Calculated properties

We ran HISS on a C dangling bond (backed by three Si) near the interface of Al2O3 on 4H-SiC(0001) (1.0 Å into the 4H-SiC from interface 2, the C face, (000-1), of 4H-SiC against Al2O3, total charge +1, reaction: among the atoms of C-H + H in a bond of the channel, a step that breaks C-Si, C-H and Si-H and forms C-H, C-Si and O-Al) (remark: one path at one site in one model; the same calculation in HSE06 missed its lab check) and found that its energy of the initial state relative to the neutral dangling bond alone, H2 in the gas and a hole at the valence edge of 4H-SiC is -2.46 eV and its energy of the final state relative to the neutral dangling bond alone, H2 in the gas and a hole at the valence edge of 4H-SiC is -1.94 eV.